Within HSE06 on r2SCAN geometries, a Ga atom (bonded to 6 O; 2.38 Å from the defect) at interstitial H (charge -1; as a hydroxyl; nearest metals Ga at 2.3 Å, Ga at 2.4 Å, In at 2.6 Å, Ga at 2.8 Å and Ga at 3.0 Å) in a-In-Ga-O (cation ratio In:Ga = 1:5) (remark: such values missed their lab check; a learned potential made the glass; metals trap two of the electrons, and in HSE06 such forms are almost never as stable as charge +1) is found to have a ⁷¹Ga quadrupolar coupling constant C_Q of 10.7 MHz.